According to r2SCAN, Ga on the Al site (Ga_Al) (site 2 of 3) in Al4CuAg3La2 [#115] (dopant: Ga, 5%) has a lattice constant a of 4.429 Å, a lattice constant c of 10.59 Å, a mean distance from the doped site to its 4 nearest neighbours of 2.636 Å and a change in volume per atom of -0.027 %.

According to r2SCAN, Mg on the Mn site (Mg_Mn) in L21 InPd2Mn (1 of 8 replaced) has a density of states within about 0.4 eV of the Fermi level of 0.410 states/eV per atom, a spin polarisation near the Fermi level of -14.55 %, a net spin moment of the cell of 31.08 μB and a largest spin moment on one atom of 4.315 μB.

According to vdW-DF, the (110) surface of BaAu2 [I41/amd] (4.7 Å film) (remark: doubtful: it includes the strain energy of another functional's geometry) has a surface energy of 0.7 J/m².

According to N12, a neutral Au vacancy defect (v_Au) (site 3 of 3) in AgAu3Cs4 [#25] (32 atoms per supercell) has a computed gap between filled and empty levels of 0.000 eV.

At the HSE06 level, Cl on the C site (Cl_C) (site 4 of 4) in NbTa7C4 [#156] (1 of 16 replaced) (remark: doubtful: it includes the strain energy of another functional's geometry) shows a substitution energy of 5.3 eV.

At the BLYP level, a neutral Mn interstitial in Na2CdMnCl6 [R3] (30-atom cell) shows a net spin moment of the cell of 20 μB and a largest spin moment on one atom of 4.485 μB.

At the PBEsol level, ZnCd4Se2Te3 [#160] shows a lowest optical phonon at the zone centre (negative if imaginary) of 21.11 cm⁻¹.

At the optB86b-vdW level, a 2D form of CoMnO4 [#12] (number of layers: 3) (remark: doubtful) shows a density of states within about 0.2 eV of the Fermi level of 0.464 states/eV per atom, a spin polarisation near the Fermi level of 94.70 % and a largest spin moment on one atom of 2.642 μB.

At the PBEsol level, NbHf2Sb [#123] shows a density of states within about 0.4 eV of the Fermi level of 0.668 states/eV per atom.

At the PBEsol level, GaAlIn2Zr4 [#123] shows a density of states within about 0.4 eV of the Fermi level of 0.622 states/eV per atom and an energy of mixing from Zr2InAl and Zr2InGa in the P4/mmm structure of 3.360 meV/atom.

At the r2SCAN level, Co substituting for Fe (next to 4 Fe and 8 Ni) in Fe5Ni4 [I4/mmm] (1 in 15) shows a substitution energy of -0.3 eV.

According to HSE06, a neutral Ga vacancy defect (v_Ga) in Ga2Cu4LaCa2 [#12] (27 atoms per supercell) has a density of states within about 0.4 eV of the Fermi level of 0.461 states/eV per atom.

According to PBEsol, Au4Cd2Mg2Ba3 [#44] has a density of states within about 0.4 eV of the Fermi level of 0.534 states/eV per atom and an energy of mixing from Ba3Mg4Au4 and Ba3Cd4Au4 in the Immm structure of -6.645 meV/atom.

At the r2SCAN level, Ga2Ni5Pt2 [#12] shows an energy of formation of -0.3 eV per atom.

According to r2SCAN, a thin (110)-oriented layer of PdBaTe (around 11 Å in thickness, indices relative to the ordered structure's axes, outermost Ba exchanged for Ca) has a computed smallest direct gap of 0.813 eV.

According to PET-OMat-S (machine-learned potential), AlZnCuPd [#216] has a shear modulus (Hill average) of 34.46 GPa, a Young's modulus (Hill average) of 95.09 GPa, an elastic constant C11 of 144.4 GPa, an elastic constant C12 of 125.6 GPa, an elastic constant C44 of 75.59 GPa and a Poisson's ratio (Hill average) of 0.380.